* tungsten silicide WSi2 (space group I4/mmm, #139), C trapped at a vacancy of Si: r2SCAN+rVV10 on rescaled r2SCAN geometries (remark: not checked against measurements) common logarithm of the vacancy content per matrix atom that puts half of the C in C–vacancy complexes at 100 °C -41.6, common logarithm of the vacancy content per matrix atom that puts half of the C in C–vacancy complexes at 400 °C -23.1, common logarithm of the vacancy content per matrix atom that puts half of the C in C–vacancy complexes at 800 °C -14.5